DFT results

We ran r2SCAN + T-matrix and Boltzmann transport on Li_C in 4H-carborundum (4H polytype, quasi-cubic (k) C site, charge -1, Li relaxed off the site, like an interstitial beside a vacancy, no free-carrier scattering, 1e20 defects/cm³) (remark: this method missed its lab check on dopants that give free carriers; the defect's scattering is probably a little low) and found that its κ_lat perpendicular to c at 300 K is 209 W/(m·K) and its c-axis lattice thermal conductivity κL at 300 K is 184 W/(m·K).